Computed values

| formula | method | Nb Hirshfeld charge (product) [e] |
|---|---|---|
| gas-phase reaction Nb((CH3)3CN)(N(CH3)2)3 + HI ⟶ Nb((CH3)3CNH)(N(CH3)2)3I, an addition | ωB97X-D3(BJ) | 0.80 |